With r2SCAN, we obtain for the (001) surface of ScAgSe2 (P212121) (19.6 Å film) a surface energy per unit area of 0.5 J/m^2.
With optB88-vdW, we obtain for the (001) surface of Sr2P (Fd-3m) (6.2 Å film) (remark: doubtful: it includes the strain energy of another functional's geometry) a surface energy per unit area of 0.5 J/m^2.